Simulation summary

## LaYCo8B2 in P6/mmm, no. 191
r²SCAN results
electric field gradient (EFG) V_zz at lanthanum nuclei: 7.53 ×10²¹ V/m²
asymmetry parameter η of the La EFG tensor: 0.03
magnitude of e²qQ/h at the La site: 37.5 MHz
highest La NQR frequency: 8.04 MHz
electric field gradient (EFG) V_zz at yttrium nuclei: 8.66 ×10²¹ V/m²
asymmetry parameter η of the Y EFG tensor: 0.21

## Sc3AuN in C2/c
r²SCAN results
electric field gradient (EFG) V_zz at gold nuclei: -11.3 ×10²¹ V/m²
asymmetry parameter η of the Au EFG tensor: 0.02
magnitude of e²qQ/h at the Au site: 149 MHz
highest Au NQR frequency: 74.7 MHz